First-principles data

Task: estimate the HSE06 with spin-orbit coupling where it matters, over all directions result for SnGeO₄ [Cmmm, #65].
Answer: effective mass of electrons 0.24 m0

Q: What does r²SCAN give for Ag3CuS2 [I41/a]?
A: The effective mass of electrons is 0.45 m0.

Q: What does HSE06 with spin-orbit coupling where it matters, over all directions give for spinel CdAl₂O₄?
A: The effective mass of electrons is 0.35 m0.

Task: estimate the HSE06 with spin-orbit coupling where it matters, over all directions result for YInN2 [Pna21].
Answer: effective mass of electrons 0.38 m0

Task: estimate the HSE06 with spin-orbit coupling where it matters, over all directions result for BiInO₄ [Cmmm, #65].
Answer: effective mass of electrons 0.16 m0

Q: What does HSE06 with spin-orbit coupling where it matters, over all directions give for ReP₄ [P1̄, #2] (carriers: electrons)?
A: The effective mass of electrons is 0.26 m0.

Q: What does HSE06 with spin-orbit coupling where it matters, over all directions give for monoclinic AlNbO₄ [C2/m, #12]?
A: The effective mass of electrons is 1.43 m0.

Q: What does HSE06 with spin-orbit coupling where it matters, over all directions give for Ga₃O₃(PO₄) [R3m, #160]?
A: The effective mass of electrons is 0.37 m0.

Task: estimate the r²SCAN+rVV10 result for AlVO₃ [R3̄, #148].
Answer: effective mass of electrons 5.02 m0

Q: What does HSE06 with spin-orbit coupling where it matters, over all directions give for MgZrN₂ [R3̄m, #166]?
A: The effective mass of electrons is 0.37 m0.

Task: estimate the HSE06 with spin-orbit coupling where it matters, over all directions result for hexagonal YGaO3 [P63cm].
Answer: effective mass of electrons 0.41 m0

Q: What does HSE06 with spin-orbit coupling where it matters, over all directions give for SrZrO₃ [Cmcm, #63]?
A: The effective mass of electrons is 0.60 m0.

Task: estimate the r²SCAN result for Ag2SiS3 [P21/c].
Answer: effective mass of electrons 0.28 m0

Task: estimate the r²SCAN+rVV10 result for SrSmAlO₄ [I4mm, #107].
Answer: effective mass of electrons 0.55 m0

Q: What does r²SCAN+rVV10 give for SrV₂O₅ [Pmmn, #59]?
A: The effective mass of electrons is 3.16 m0.

Task: estimate the r²SCAN+rVV10 result for Ga₃AlN₄ [Pm, #6].
Answer: effective mass of electrons 0.23 m0